Simulation summary

individual Zn atom on a free-standing 1H-MoTe2 monolayer in which O occupies one Te site of the upper Te plane by HSE06+rVV10 on r2SCAN+rVV10 geometries (remark: the same calculation in r2SCAN+rVV10 missed its lab check) => Eb at the lowest-energy site, relative to the free atom (positive = bound) 0.58 eV, penetration transition-state energy vs. free atom 1.55 eV, energy relative to an adatom on the pristine sheet at its deepest site -0.33 eV, ETS for penetration vs. adatom on the pristine sheet 1.80 eV
Ru(dmpd)2 adsorbed on Ru(0001) precovered with 5.0 O per nm², 1.59 nm² cell, dmpd: 2,4-dimethylpentadienyl by RPBE//rev-vdW-DF2 (remark: the same calculation in rev-vdW-DF2 missed its lab check on clean surfaces) => ΔE_ads (negative for stable adsorption) 1.32 eV, E_ads − E_ads(clean surface), positive if weaker 0.36 eV